Fe₃CuN (Pm-3m, cubic) | r2SCAN | normalized volume derivative of the magnetic moment, (V/M)(dM/dV) 0.70
2H-NbTe2 (P63/mmc) | r²SCAN+rVV10 | normalized volume derivative of the magnetic moment, (V/M)(dM/dV) 2.62
Nb₆Cr₇ (R-3m, rhombohedral) | r2SCAN | normalized volume derivative of the magnetic moment, (V/M)(dM/dV) 19.5
TiFe₄Zn (F-43m, cubic) | r2SCAN | normalized volume derivative of the magnetic moment, (V/M)(dM/dV) 1.70 | bulk modulus 105 GPa